r2SCAN-L run on zinc cyanamide (ZnCN2) [I-4m2] finished: directional harmonic mean hole mass ⟨1/m_h*⟩⁻¹ = 0.874 m₀
LDA run on calcium nitride bromide (Ca2NBr) [R3m] (remark: doubtful) finished: directional harmonic mean hole mass ⟨1/m_h*⟩⁻¹ = 2.774 m₀
PBEsol+D3(BJ) run on lithium aluminum disulfide (LiAlS2) [P-4m2] (remark: doubtful) finished: directional harmonic mean hole mass ⟨1/m_h*⟩⁻¹ = 1.126 m₀
WC run on NbLaPb2O6 [I4/m] finished: directional harmonic mean hole mass ⟨1/m_h*⟩⁻¹ = 0.660 m₀
MS-PBEl run on HfSnSi2O7 [C2] (remark: doubtful) finished: directional harmonic mean hole mass ⟨1/m_h*⟩⁻¹ = 2.064 m₀
r²SCAN run on ZnSrCaN2 [I4mm] (remark: doubtful: two programs disagree under PBEsol) finished: directional harmonic mean hole mass ⟨1/m_h*⟩⁻¹ = 0.795 m₀
r²SCAN run on Be4SO7 [F-43m] (remark: doubtful) finished: directional harmonic mean hole mass ⟨1/m_h*⟩⁻¹ = 1.415 m₀
GGA-PBEsol run on Cs6H4IBr [C2/m] (remark: doubtful) finished: directional harmonic mean hole mass ⟨1/m_h*⟩⁻¹ = 1.193 m₀